## indium trifluoride (R-3c)
PBEsol results
density: 4.684 g/cm³
mean distance to the nearest neighbour: 2.073 Å
mean distance from In to its 6 nearest neighbours: 2.073 Å
lab value: density = 4.39 g/cm³ (hexagonal, 298 K)

## AlP (P42/mnm)
r2SCAN results
density: 2.238 g/cm³
mean distance to the nearest neighbour: 2.355 Å
lattice constant a: 6.642 Å
lattice constant c: 3.899 Å
shortest distance from Al to another atom: 2.355 Å
lab value: AlP (cubic, F-43m): density = 2.4 g/cm³ (300 K)

## Ba4Ca2HfO8 (I4/mmm)
HSE06 results
density: 5.466 g/cm³
mean distance to the nearest neighbour: 2.382 Å
lattice constant a: 7.403 Å
lattice constant c: 10.38 Å
mean distance from Ba to its 6 nearest neighbours: 2.639 Å
mean distance from Ca to its 6 nearest neighbours: 2.636 Å

## SnHf3 (P6_3/mmc)
r2SCAN results
density: 12.65 g/cm³
mean distance to the nearest neighbour: 3.115 Å
lattice constant a: 6.247 Å
lattice constant c: 5.083 Å
mean distance from the Hf site to its 12 nearest neighbours: 3.119 Å

## Pt2NaKRb2C4 (Cm)
r2SCAN results
density: 4.626 g/cm³
mean distance to the nearest neighbour: 2.107 Å
lattice constant a: 13.70 Å
lattice constant b: 5.179 Å
lattice constant c: 8.967 Å
β of the conventional cell: 130.8 °

## WHf2Se4Te2 (P3m1)
rVV10 results
density: 7.914 g/cm³
mean distance to the nearest neighbour: 2.709 Å
lattice constant a: 3.741 Å
lattice constant c: 19.25 Å
mean distance from the W site to its 6 nearest neighbours: 2.714 Å

## SnAlY (P-6m2)
r2SCAN results
density: 5.460 g/cm³
mean distance to the nearest neighbour: 2.834 Å
lattice constant a: 4.505 Å
lattice constant c: 4.060 Å
mean distance from the Y site to its 12 nearest neighbours: 3.299 Å

## Bi3SbTe6 (Pm)
r²SCAN+D3(BJ) results
density: 7.296 g/cm³
mean distance to the nearest neighbour: 3.055 Å
lattice constant a: 7.564 Å
lattice constant b: 4.362 Å
lattice constant c: 10.75 Å
β of the conventional cell: 103.6 °

## Cu2CdO3 (Pmmn)
PBEsol results
density: 6.770 g/cm³
mean distance to the nearest neighbour: 1.933 Å
lattice constant a: 3.959 Å
lattice constant b: 9.794 Å
lattice constant c: 3.637 Å
mean distance from Cd to its 8 nearest neighbours: 2.553 Å

## TaHfTiGe6 (P2)
r2SCAN results
density: 9.473 g/cm³
mean distance to the nearest neighbour: 2.676 Å
lattice constant a: 4.980 Å
lattice constant b: 6.852 Å
lattice constant c: 4.990 Å
β of the conventional cell: 119.8 °

## ZnY2Si2 (Immm)
r2SCAN results
density: 4.909 g/cm³
mean distance to the nearest neighbour: 2.678 Å
lattice constant a: 4.072 Å
lattice constant b: 5.664 Å
lattice constant c: 8.781 Å

## Hf3GeSn2 (P3m1)
r2SCAN results
density: 9.361 g/cm³
mean distance to the nearest neighbour: 2.759 Å
lattice constant a: 3.857 Å
lattice constant c: 11.64 Å
mean distance from the Hf site to its 4 nearest neighbours: 2.794 Å

## Sn3CuLa (I4mm)
r2SCAN results
density: 7.361 g/cm³
mean distance to the nearest neighbour: 2.740 Å
lattice constant a: 4.983 Å
lattice constant c: 10.15 Å
mean distance from the Cu site to its 5 nearest neighbours: 2.616 Å

## Sr2AgAl (Amm2)
r2SCAN results
density: 3.905 g/cm³
mean distance to the nearest neighbour: 2.974 Å
lattice constant a: 4.685 Å
lattice constant b: 4.950 Å
lattice constant c: 11.37 Å
mean distance from the Al site to its 2 nearest neighbours: 2.616 Å

## Sc2YAl3N6 (P3m1)
r2SCAN results
density: 4.604 g/cm³
mean distance to the nearest neighbour: 2.151 Å
lattice constant a: 3.084 Å
lattice constant c: 15.06 Å
mean distance from the Y site to its 6 nearest neighbours: 2.325 Å

## CaSrB4C4 (I422)
r2SCAN results
density: 3.216 g/cm³
mean distance to the nearest neighbour: 1.791 Å
lattice constant a: 5.377 Å
lattice constant c: 7.819 Å
mean distance from Ca to its 16 nearest neighbours: 2.834 Å
mean distance from Sr to its 16 nearest neighbours: 2.834 Å

## In2GaBP4 (Amm2)
HSE06 results
density: 4.423 g/cm³
mean distance to the nearest neighbour: 2.233 Å
lattice constant a: 3.820 Å
lattice constant b: 7.631 Å
lattice constant c: 11.18 Å
mean distance from In to its 4 nearest neighbours: 2.512 Å

## Co4As3PSeS3 (R3)
HSE06 results
density: 6.472 g/cm³
mean distance to the nearest neighbour: 2.265 Å
lattice constant a: 7.850 Å
lattice constant c: 9.614 Å
mean distance from P to its 4 nearest neighbours: 2.257 Å
mean distance from As to its 4 nearest neighbours: 2.331 Å

## TiNbMoZn (P4mm)
r2SCAN results
density: 7.836 g/cm³
mean distance to the nearest neighbour: 2.734 Å
lattice constant a: 3.260 Å
lattice constant c: 6.023 Å
mean distance from the Zn site to its 14 nearest neighbours: 2.947 Å

## Mg4TiAg (P4/mmm)
PBEsol results
density: 3.606 g/cm³
mean distance to the nearest neighbour: 2.879 Å
lattice constant a: 3.196 Å
lattice constant c: 11.40 Å
mean distance from the Ti site to its 12 nearest neighbours: 3.032 Å

## InSbO4 (P21/c)
r2SCAN results
density: 6.809 g/cm³
mean distance to the nearest neighbour: 2.000 Å
lattice constant a: 5.756 Å
lattice constant b: 4.801 Å
lattice constant c: 5.692 Å
β of the conventional cell: 111.2 °
lab value: InSbO4 (tetragonal, P42/mnm): density = 6.89 g/cm³ (calculated from lattice parameters)

## MoAl2Cu (P4/mmm)
PBEsol results
density: 6.354 g/cm³
mean distance to the nearest neighbour: 2.628 Å
lattice constant a: 2.725 Å
lattice constant c: 7.511 Å
mean distance from the Al site to its 12 nearest neighbours: 2.703 Å

## InSc2Ag3Se6 (C2/m)
HSE06 results
density: 5.094 g/cm³
mean distance to the nearest neighbour: 2.537 Å
lattice constant a: 6.936 Å
lattice constant b: 12.01 Å
lattice constant c: 8.178 Å
β of the conventional cell: 106.5 °

## NiCu2Y6Mg3 (Cmmm)
r2SCAN results
density: 4.544 g/cm³
mean distance to the nearest neighbour: 3.046 Å
lattice constant a: 4.920 Å
lattice constant b: 14.75 Å
lattice constant c: 7.979 Å
mean distance from Cu to its 8 nearest neighbours: 2.971 Å